Simulation summary

| Compound | Space group | System | Functional | Remark | Result |
|---|---|---|---|---|---|
| triclinic Ge₂Si₃ | P1̄ | In-on-Ge substitution (next to 2 Ge and 2 Si), 1 out of 16 | LDA | doubtful: it includes the strain energy of another functional's geometry | ΔE_sub 0.81 eV |
| orthorhombic TiGeO₄ | Cmmm | neutral Ge-on-Ti antisite defect, cell size N_atoms = 24 | PBEsol | - | mean outward relaxation of the nearest neighbours around the defect -0.031 Å; max. displacement of host atoms 0.042 Å |
| V₂Cl₃Br₃ | - | ultrathin sheet | HSE06 | doubtful: the cells may differ in a second way, such as a distortion that only some of them made, so their differences needn't come from the stated change | electron affinity χ 5.86 eV |
| hexagonal HfSi | P6₃/mmc | (101̄0) slab, thickness t = 13.0 Å | PBE | - | mean NN distance 2.684 Å; distance between the top and bottom atomic planes of the slab 11.62 Å; minimum nearest-neighbour distance 2.660 Å |